GeSb2Se2Te2 (R3m) by PBE+D2 (remark: doubtful: the gap is so narrow that the bands may be inverted) => mean electron mass 0.13 m_e
Ga5As4Sb (Cm), point defect Te_As (site 3 of 4), substituted fraction x = 1/12 by PBE+D3 => calculated gap between filled and empty levels 0.000 eV